The reaction H2 → H* + H* (dissociative adsorption) on bare AlN(10-10) (0.93 nm² cell) was studied in r2SCAN+rVV10, where its d(H-N) of the new bond, product equals 1.02 Å and its d(H-Al) of the new bond, product equals 1.62 Å.